First-principles data

- zinc-blende MgSe (F-43m), Ti substituting for Mg, 1 in 27: optB88-vdW net spin moment of the cell 1.996 μB, largest spin moment on one atom 1.540 μB
- monoclinic HfCl2Br2 (#13), substitutional vanadium on the Hf site, substituted fraction x = 1/6: r²SCAN+D3(BJ) net spin moment of the cell 1 μB, largest spin moment on one atom 1.073 μB
- orthorhombic disodium acetylide (NaC) (#71), substitutional Ba on the Na site, substituted fraction x = 1/16: r²SCAN (remark: doubtful: the moment doesn't fit the electron count, so bands are partly filled on this k-mesh) net spin moment of the cell 0.520 μB, largest spin moment on one atom 0.032 μB
- monoclinic TlRuSr2O6 (#12), substitutional Ba on the Sr site, substituted fraction x = 1/6: r²SCAN+rVV10 (remark: not the ground state) net spin moment of the cell 9 μB, largest spin moment on one atom 1.774 μB
- chlorothiodithiazyl chloride (N2S3Cl2), substitutional As on the S site (site 3 of 3) in a sheet, substituted fraction x = 1/15: GGA-PBEsol net spin moment of the cell 1 μB, largest spin moment on one atom 0.122 μB
- SrB2S4 (Cc), Bi substituting for S (site 2 of 4), 1 in 24: GGA-PBEsol net spin moment of the cell 1 μB
- chalcopyrite copper aluminum telluride, substitutional Ni on the Cu site, substituted fraction x = 1/8: r²SCAN+rVV10 net spin moment of the cell 1 μB
- zinc blende cadmium(II) telluride, substitutional Ni on the Cd site, substituted fraction x = 1/16: vdW-DF-C09 net spin moment of the cell 2 μB, largest spin moment on one atom 1.110 μB
- KCuS (Pnma), I substituting for S, 1 in 8: DFT-LDA (remark: doubtful: the moment doesn't fit the electron count, so bands are partly filled on this k-mesh) net spin moment of the cell 0.779 μB, largest spin moment on one atom 0.082 μB
- orthorhombic Bi2Sr2O5 (#62), substitutional Cd on the Bi site (site 2 of 2), substituted fraction x = 1/8: r²SCAN+D3(BJ)-ATM net spin moment of the cell 0.976 μB, largest spin moment on one atom 0.359 μB
- Cs2PtCl4 (P4/mmm), neutral Cl vacancy, 28-atom cell: MS-B86bl net spin moment of the cell 0.999 μB, largest spin moment on one atom 0.581 μB
- cubic K2SCl6 (#225), neutral Cl vacancy, periodic cell with 36 atoms: r²SCAN net spin moment of the cell 0.999 μB, largest spin moment on one atom 0.365 μB
- rhombohedral Al2In2BAs5 (#160), substitutional Hf on the In site (site 2 of 2), substituted fraction x = 1/8: mBEEF (remark: doubtful: the moment doesn't fit the electron count, so bands are partly filled on this k-mesh) net spin moment of the cell 0.779 μB, largest spin moment on one atom 0.390 μB
- CsAgTeS3 (P21/c), Cd substituting for Ag, 1 in 4: r²SCAN (remark: doubtful) net spin moment of the cell 1 μB
- zinc metagermanate ilmenite, substitutional Nb on the Ge site, doped with 25% niobium: r²SCAN net spin moment of the cell 0.951 μB, largest spin moment on one atom 0.492 μB
- monoclinic GaSrF5 (#15), substitutional S on the F site (site 3 of 3), substituted fraction x = 1/20: r²SCAN net spin moment of the cell 1 μB, largest spin moment on one atom 0.637 μB
- monoclinic Ga4B3P7 (#8), neutral P vacancy (site 2 of 7), periodic cell with 42 atoms: DFT-LDA (remark: doubtful: the moment doesn't fit the electron count, so bands are partly filled on this k-mesh) net spin moment of the cell 0.643 μB, largest spin moment on one atom 0.056 μB
- hexagonal Ca3BSbO3 (#194), substitutional P on the O site, substituted fraction x = 1/18: GGA-PBEsol net spin moment of the cell 0.959 μB, largest spin moment on one atom 0.120 μB
- orthorhombic magnesium chromite (MgCr2O4) (#63), neutral O vacancy (next to 4 Cr), periodic cell with 42 atoms: MS-B86bl (remark: not the ground state) net spin moment of the cell 36 μB, largest spin moment on one atom 2.864 μB
- Li2CaHfF8 (I-4), neutral H interstitial, 24-atom cell: vdW-DF net spin moment of the cell 1 μB
- monoclinic VY2O5 (#15), substitutional Nb on the vanadium site, substituted fraction x = 1/4: mTASK net spin moment of the cell 4 μB, largest spin moment on one atom 1.926 μB
- strontium hydride iodide (SrHI), substitutional S on the I site in a sheet, substituted fraction x = 1/8: r²SCAN+rVV10 net spin moment of the cell 1 μB, largest spin moment on one atom 0.666 μB
- monoclinic Pb2CaSrTe4 (#10), substitutional Bi on the Pb site (site 1 of 2), substituted fraction x = 1/8: r²SCAN+rVV10 net spin moment of the cell 1 μB, largest spin moment on one atom 0.469 μB
- hexagonal AlYCO (#186), neutral C vacancy, periodic cell with 32 atoms: DFT-LDA net spin moment of the cell 0.096 μB, largest spin moment on one atom 0.023 μB
- InGa4N5 (Imm2), C substituting for N (next to 2 Ga and 2 In), 1 in 15: GGA-PBEsol (remark: doubtful: the moment doesn't fit the electron count, so bands are partly filled on this k-mesh) net spin moment of the cell 0.832 μB, largest spin moment on one atom 0.280 μB
- corundum-type indium sesquioxide, substitutional Fe on the In site, substituted fraction x = 1/16: r²SCAN net spin moment of the cell 5 μB, largest spin moment on one atom 4.040 μB
- tetragonal NpLi4O5 (#87), neutral H interstitial, periodic cell with 30 atoms: r²SCAN net spin moment of the cell 4 μB, largest spin moment on one atom 2.046 μB
- trigonal Al2BP2As (#156), substitutional Si on the As site (next to 4 Al), substituted fraction x = 1/8: r²SCANh (remark: doubtful) net spin moment of the cell 0.000 μB, largest spin moment on one atom 0.000 μB
- Rb2SnSb2 (C2/c), Te substituting for Sb, 1 in 12: PBEsol+D3 net spin moment of the cell 0.962 μB, largest spin moment on one atom 0.171 μB
- Pb3Hf2SnO9 (P3m1), P substituting for O (site 2 of 3), 1 in 18: BLYP (remark: doubtful) net spin moment of the cell 0.208 μB, largest spin moment on one atom 0.061 μB
- orthorhombic MgCa2O3 (#71), substitutional P on the O site (site 2 of 2), substituted fraction x = 1/15: MS1 net spin moment of the cell 1 μB, largest spin moment on one atom 0.283 μB
- orthorhombic silicon(IV) sulfide, substitutional Rh on the Si site, doped with 6.25% rhodium: rVV10 net spin moment of the cell 1 μB, largest spin moment on one atom 0.401 μB